Task: estimate the PBEsol on r2SCAN+rVV10 geometries result for a free-standing (010) film of 6 cation layers cut from non-polar orthorhombic (Pbcn) HfO2 (indexed on a 4.9 × 5.7 × 5.2 Å cell, with 1 H2O taken up on each face per 25 Å² cell) (remark: not checked against measurements).
Answer: energy of the parent bulk crystal relative to the bulk monoclinic (P21/c) phase 133.1 meV per cation

Q: What does r2SCAN+rVV10 give for a vacuum-separated Hf<sub>0.5</sub>Zr<sub>0.5</sub>O<sub>2</sub> (112) slab containing 8 cation planes and constructed from the tetragonal structure (space group P42/nmc) (indexed using lattice parameters 3.6, 3.6 and 5.2 Å, alternating planes of hafnium and zirconium, uptake of 1 NH<sub>3</sub> per 37 Å² cell on each face) (remark: not checked against measurements)?
A: The energy of the parent bulk crystal relative to the bulk monoclinic (P21/c) phase is 94.9 meV per cation.